At the r2SCAN+rVV10 level, the orthorhombic BaCdSiSe4(1 1 0) surface in Ama2 (against: water) shows a semilocal ionisation energy of 5.94 eV and a semilocal electron affinity of 3.42 eV.
At the r2SCAN+rVV10 level, rhombohedral AuSn2Se4 in R-3m shows a volume of 27.0 Å³ per atom.
At the the study of adsorption in BEEF-vdW (on RPBE's structures) level, the rhombohedral RhPt2Sn4(0001) surface in R-3m shows a spread of the adsorption energy of OH over BEEF-vdW's ensemble of 0.26 eV, a spread of the adsorption energy of OOH over BEEF-vdW's ensemble of 0.38 eV and a spread of the adsorption energy of OH less that of OOH over BEEF-vdW's ensemble of 0.18 eV.
At the r2SCAN level, the tetragonal V2Fe3Co4Pd9(1 0 9) surface in P4/mmm shows a surface energy of 2.02 J/m².
At the r2SCAN level, triclinic Cu2Fe3S10 in P1 shows a formation energy of -0.34 eV per atom.
At the r2SCAN level, AcVO4 in P21/c shows a density of 6.34 g/cm³, an energy above competing phases of -267 meV/atom and a cohesive energy of 6.58 eV/atom.
According to LDA, tetragonal CoNb4Te4 in I4/m has a shear modulus of 33 GPa and a Young's modulus of 87 GPa.
According to r2SCAN+rVV10, the cubic RhHg4(2 1 1) surface in Im-3m has a work function of 4.17 eV.
At the r2SCAN level, triclinic MgGaF5 in P-1 shows a density of 3.80 g/cm³ and a cohesive energy of 4.54 eV/atom.
At the r2SCAN+rVV10, against HSE06's band edges level, a missing Te atom (v_{Te}) in trigonal Al2GeTe2 in P-3m1 shows a defect's acceptor level, above the valence-band top of 0.59 eV and a defect's deepest level, from the nearer band edge of 0.59 eV.
According to r2SCAN+rVV10, hexagonal LiSr4AsTe2Se in P63/mmc has a calculated least direct gap of 2.31 eV.
According to r2SCAN, monoclinic Y2MgHfS6 in P21/c has a shear modulus of 38 GPa and a Young's modulus of 97 GPa.